First-principles data

* V_N–2H complex near the Al2O3/GaN(0001) interface, 4.1 Å into the GaN from interface 1, the Ga face, (0001), of GaN against Al2O3: r²SCAN (remark: one site in one model; a metastable level in HSE06; the same calculation in HSE06 missed its lab check) +3/+2 trap level above the GaN valence band edge 1.18 eV
* cubic ZnS (F-43m) with a 6.25% Al fraction on the Zn sublattice (1.6×10²¹ cm⁻³), periodic array of neutral dopants, at the undoped r2SCAN lattice, no spin-orbit coupling: r²SCAN (remark: not checked against measurements) penetration of the Fermi level into the rigid conduction band of the undoped host filled with as many electrons 1.178 eV, density of states at the Fermi energy for a rigid-band model of the pristine host with equal electron density 8.2e+21 per eV per cm³
* Ta solute at the fcc Ir Σ3 (111)[1-10] STGB (coherent twin), substituting for Ir, 1.3 solute atoms per nm²: PBEsol + spin-orbit coupling + Landauer transport (remark: the same calculation in r2SCAN missed its lab check on pure metals' clean boundaries; may not be converged) change in specific resistance relative to the clean grain boundary 0.081 fΩ m², resistance–area product (RA) 0.218 fΩ m², mean electron reflectivity 28.4 %, Landauer G/A 1.299 ×10¹⁵ S/m²
* antipolar orthorhombic Pbca Hf0.5Zr0.5O2, clamped to the polar phase's (101) plane at -2% biaxial strain, in its own lowest orientation, one quasi-random Hf16Zr16O64 cell: r2SCAN+rVV10 average AIM (Bader) charge of Hf 2.73 e, average AIM (Bader) charge of Zr 2.69 e, average AIM (Bader) charge of O -1.35 e
* wurtzite AlN, platinum interstitial defect, neutral: HSE06 d(Pt–Al) for the 2nd closest Al atom 2.30 Å, radial Pt–Al force constant kr (2nd closest neighbouring Al atom) 11.4 eV/Å²
* cathodic half-reaction [TeO2F(OH)3]²⁻ + 2 H⁺ + 2 e⁻ → [TeO2F(OH)]²⁻ + 2 H2O in aqueous medium: ωB97M-V/SMD//B3LYP-D4 with 12 explicit outer waters plus a DLPNO-CCSD(T) correction found without them (remark: the method's mean absolute error on like measurements is 0.08 V) standard reduction potential vs. SHE 1.03 V
* Br-terminated Ge(100)-(2×1) (one Br per dimer atom), etch step (*Ge)2GeBr2 + HBr(g) → (*Ge)GeBr3 + *GeH (HBr breaking the Ge-Ge back bond; once the site has reacted with 1 HBr), 1.28 nm² cell: HSE06-D3(BJ)//r2SCAN+rVV10 with a ωB97M-V cluster correction (remark: r2SCAN+rVV10 missed its lab check on barriers; a higher saddle may lie on the way; includes the strain of a crowded layer) barrier height ΔE‡ above the adsorbed pre-reaction complex 2.01 eV, transition-state energy relative to the separated reactants 1.76 eV, reverse barrier height 1.97 eV, overall Ea (max. rise from any state to a later state) 2.01 eV
* FeBr2(CO)⁺ + CO + 2e⁻ channel in electron ionization of gas-phase FeBr2(CO)2: CCSD(T)//ωB97X-D3(BJ) (remark: not checked against measurements) thermochemical reaction threshold ΔE(0 K) 9.72 eV
* an adlayer of atomic P on Al/Ru-terminated RuAl(110), 1.01 nm² cell: rev-vdW-DF2 (remark: not checked against measurements) integral formation energy per adsorbate at 13.8 nm⁻², PH3(g)/H2(g) references -1.13 eV, integral formation energy per adsorbate at 15.8 nm⁻², PH3(g)/H2(g) references -0.93 eV
* reaction Rh(acac)(cod)* → Rh(CH3C(O)CHC(CH2)O)(cod)* + H* on Rh(111) precovered with 4.5 C2H5 per nm², 1.57 nm² cell, acac: acetylacetonate, cod: 1,5-cyclooctadiene: optB88-vdW//rev-vdW-DF2 (remark: the same calculation in rev-vdW-DF2 missed its lab check on clean surfaces' barriers) forward activation barrier from the adsorbed reactant 1.12 eV, apparent activation energy relative to the gas-phase reactant 0.05 eV
* alpha-Al2O3 [R-3c], C on O's site next to Zr on Al's site, charge 0, spin 1/2, about C1 symmetry, nucleus: Zr with 5 O at 2.00 to 2.18 Å and 1 C at 2.04 Å, part of the defect, 2.04 Å from the atom with the most spin: DD-PBE0 on HSE06 geometries (remark: the isotropic part lacks core polarization) axial hyperfine parameter b of ⁹¹Zr (defined by A∥ = a + 2b) -23.7 MHz
* O4SiZr [I41/amd], oxygen vacancy defect paired with a nitrogen-for-oxygen substitution, charge 0, spin 1/2, about Cs symmetry: r2SCAN on HSE06 geometries (remark: this charge is never the stable one) combined contribution of all nitrogen atoms to the net spin magnetisation 0.11 electrons, combined contribution of all oxygen atoms to the net spin magnetisation 0.24 electrons, combined contribution of all silicon atoms to the net spin magnetisation 0.45 electrons, combined contribution of all zirconium atoms to the net spin magnetisation 0.20 electrons
* F replacing N near the interface of SiO2 on the polar GaN surfaces, 3.2 Å into the GaN from interface 1, the Ga face, (0001), of GaN against SiO2: TASK (remark: one site in one model; a metastable level in HSE06; its depth differs with its charge; the same calculation in HSE06 missed its lab check) +2/+1 trap level above the GaN valence band edge 2.46 eV, +1/0 trap level above the GaN valence band edge 1.99 eV
* adsorbate-free β-Si3N4(0001), F atom (bonded to C, and to Si of the surface) of intact adsorbed CF4, coverage 0.67 per nm²: r2SCAN ΔSCF on r2SCAN+rVV10 geometries (remark: not checked against measurements; the surface is metastable, as it has a lower form; at best metastable, as a reacted form is lower) ΔBE(F 1s) vs. F bonded to C in CF4(g) -0.29 eV, initial-state contribution to the F 1s core-level shift relative to F bonded to C in gas-phase CF4 2.07 eV, final-state effect on the F 1s core-electron binding energy shift from F bonded to C in gaseous CF4 -2.36 eV
* bare (110) surface of RuO2, ordered monolayer of the thiol C18H38S (R-SH → RS* + H*, R = octadecyl, H* on a surface anion), 2.55 molecules per nm², 1 per cell: BEEF-vdW on rev-vdW-DF2 geometries (remark: not checked against measurements; r2SCAN+rVV10's magnetism here may be an artefact; without spin, though the layer may be magnetic) grafting energy per molecule from the vapour onto the ungrafted surface (favourable when negative) -2.90 eV
* hydroxylated m-HfO2(-111) slab with 2.3 singly coordinated and 2.3 bridge-bonded OH groups per nm² of surface, O atom (bonded to C and Ti; one of 2 alike) of intact adsorbed Ti(OiPr)4, coverage 0.57 per nm²: HSE06 ΔSCF on r2SCAN+rVV10 geometries (remark: not checked against measurements) O 1s core-level shift (CLS) vs. O bonded to C and Ti in gas-phase Ti(OiPr)4 -0.35 eV
* bilayer of α-In2Se3-type In2Te3 (fourfold side up) on α-In2Se3-type In2Te3 (fourfold side down) in AbBcA CaBbC stacking, sites lettered from the bottom, anions in capitals: rev-vdW-DF2 (remark: not checked against measurements; a layer's own planes slip at some shifts, so it may keep its form only by symmetry) VB edge position relative to E_vac on the upper side -4.737 eV, E_CBM − E_vac (top side) -4.406 eV
* monoclinic ZrO2 [P21/c], La on Zr's site next to Ta on Zr's site, charge -1, spin 1/2, about C1 symmetry, nucleus: Zr with 7 O at 2.05 to 2.27 Å, 3.41 Å from the atom with the most spin: r2SCAN on HSE06 geometries Voronoi spin population of the atom 0.016 electrons
* Si dangling bond with N, N, O back bonds plus an extra SH, near the interface of Si2N2O and Si(001), 3.4 Å into the amorphous Si2N2O from interface 2: HSE06 (remark: one site in one model; the site was built around H, so may be tight; a lower structure may be missing; its depth differs with its charge; not checked against measurements) SH binding energy (positive = bound) vs. the free radical, charge state 0 before and after 1.29 eV, SH dissociation energy to the free SH radical, Fermi level at the valence-band edge of silicon -0.50 eV, binding energy (positive if bound) relative to a free SH radical, Fermi level at mid-gap of Si 0.07 eV, binding energy relative to an isolated SH radical (positive if bound), EF at the Si conduction-band minimum 0.63 eV
* the reaction Ni(CH2CHCH2)2* → Ni(CH2CHCH2)(CH2CCH2)* + H* on Ni-terminated δ-Ni2Si(100) (axes b < a < c) precovered with 22.9 Ni per nm², 1.05 nm² cell: rev-vdW-DF2 (remark: this method missed its lab check on clean surfaces' barriers; close to its periodic image, so may depend on the cell's size; an adsorbed state may be short-lived; the program warned about an electronic state; only an estimate, as no saddle converged) forward activation barrier from the adsorbed reactant 0.93 eV
* single Ru adatom at an Ta-decorated B step of Ru(0001) (triangular microfacet, Ta in every third edge site): transition-state theory on PBEsol (remark: the same calculation in r2SCAN+rVV10 missed its lab check on barriers; the added element's arrangement is assumed) edge-diffusion jump rate per path along the base of the step at 25 °C 0.26 s⁻¹, edge-diffusion jump rate per path along the base of the step at 100 °C 99 s⁻¹, edge-diffusion jump rate per path along the base of the step at 250 °C 88000 s⁻¹, edge-diffusion jump rate per path along the base of the step at 400 °C 3.8e+06 s⁻¹
* HfO2 (polar orthorhombic, No. 29) doped with Y and Nb on 6.25% and 6.25% of the cation sites respectively, clamped to the polar phase's (001) plane at 0% biaxial strain, in its own lowest orientation, one quasi-random Hf28Y2Nb2O64 cell: LDA (remark: not checked against measurements) energy relative to the polar orthorhombic Pca2_1 film 0.0 meV per formula unit
* interstitial O in amorphous In-Ga oxide (In:Ga = 1:2), at a site where it rests at charge 0 as a peroxide ion, with O bonded to Ga at 1.91 Å, Ga at 1.94 Å, and O bonded to Ga at 1.99 Å, Ga at 2.03 Å, Fermi level at the conduction band minimum, against ½O2: HSE06 (remark: a learned potential made the glass; not checked against measurements, and a related check on crystals missed; a single hole may be bound too weakly; one site in one model; includes a lasting rearrangement of the glass) ΔEf (charge -1) 0.37 eV
* Ag [Fm-3m], substitutional Ir on the Ag site at the 1/2⟨110⟩ edge dislocation, Burgers vector 1/2⟨110⟩, line along ⟨112⟩, glide plane (111), one defect per 9.9 Å of line: PBEsol (remark: the same calculation in r2SCAN missed its lab check) binding energy to the dislocation (positive = attractive) 0.05 eV